Computed values

- (110) monoclinic La₈Ag₂Al surface in C2/m, 9.8 Å thick layer: DFT (r2SCAN) E_vac − EF 2.69 eV
- tetragonal La₂CoPdC in P4/mmm, Ag-for-Pd substitution, 1 in every 6 substituted: r2SCAN-L density of states N(E) averaged over approximately EF ± 0.4 eV 0.559 states/eV per atom